Calculated properties

compound, space group, method, result
Ag4Zn2Si2Se3S5, P1, PBEsol, transverse speed of sound in a polycrystal 2.041 km/s; elastic Debye temperature 246.4 K
PtNi3Co2Sc6, No. 107, HISS, density of states within about 0.4 eV of the Fermi level 0.367 states/eV per atom; spin polarisation near the Fermi level 36.53 %; largest spin moment on one atom 1.635 μB